Formula & Space group & Case & Functional & Workfunction [eV] \\
\hline
Pr2AlGe6(11-1) surface & C2/m & outermost layer half a plane of Ge, subsurface 3 Ge & r²SCAN & 4.1 \\